1. Mg₂La/InGaP₂(001) contact: r2SCAN with HSE06 band edges (remark: this method failed its lab check) φBn 0.45 eV, φBp 1.28 eV
2. Fddd TiSi2(111) on C2/m Al2O3(100): r2SCAN+rVV10 with HSE06 band edges (remark: this method failed a lab check: a barrier's change between two metals on one substrate) φBn 2.94 eV, φBp 3.70 eV